Compound	Space group	Method	ZT_max (p-type, T = 600 K, κph scaled from 300 K)
Be2TeSe	No. 122	derived from AMSET without the carriers' screening of phonons (r²SCAN's bands fitted to HSE06's, with spin-orbit coupling), and from the phonons' Boltzmann equation (r²SCAN+rVV10)	0.0465
half-Heusler ScRhTe	-	derived from AMSET without the carriers' screening of phonons (r²SCAN's bands fitted to HSE06's, with spin-orbit coupling), and from the phonons' Boltzmann equation (r²SCAN)	0.214